{"compound": "In3Al2P5", "space_group": "Imm2", "method": "DFT-HSE06", "formation enthalpy [eV/atom]": -0.49}
{"compound": "YPS", "space_group": "C2", "method": "r2SCAN+rVV10", "formation enthalpy [eV/atom]": -3.48}